Computed values

With PBEsol on HSE06 geometries, we obtain for Pt on In's site in zinc-blende InP (space group F-43m) (charge +1, spin 1, about Cs symmetry, nucleus: P with 1 Pt at 2.36 Å and 3 In at 2.60 to 2.61 Å, 2.36 Å from the atom with the most spin) (remark: the ground state is unsure; the isotropic part lacks core polarization; in a test radical the isotropic part was over 25% off the all-electron value) an isotropic ³¹P hyperfine coupling a of 131 MHz and an axial ³¹P hyperfine coupling b (A∥ = a + 2b) of 25.9 MHz.